Calculated properties

crystal; space group; method; lattice constant a [Å]; lattice constant b [Å]; lattice constant c [Å]
Pb3Sn2HgTe6; No. 6; PBEsol; 7.736; 4.458; 10.96